Formula; Symmetry; System; Functional; Mean distance from Ga to its 8 nearest neighbours [Å]; Mean distance from Al to its 8 nearest neighbours [Å]
Co2Cu2AlGaAs2; Pm, No. 6; 1 + 1 superlattice; DFT-PBE; 2.636; 2.623